| Compound | Symmetry | Case | Functional | Work function [eV] |
|---|---|---|---|---|
| GdRuPdSi2 | I-4m2 | (100) surface, 8.2 Å film | r²SCAN | 4.1 |
| (101)-oriented CoMo₂ surface | I4/mcm, tetragonal | thickness t = 9.2 Å | PBEsol | 4.6 |
| Ga₄In₂SeS₅ | - | Ge on the Ga site (Ge_Ga) (site 1 of 4) in a sheet, 1-in-12 replacement | PBE | 4.7 |
| Mo2Re | Fmmm | (100) surface, 4.7 Å film | PBEsol | 4.2 |